First-principles data

[DFT (r2SCAN)] orthorhombic Sc2AgGa3 [Pmm2, No. 25], at 16 gigapascals (remark: without LO-TO splitting): highest optical phonon frequency at Γ = 305 cm^-1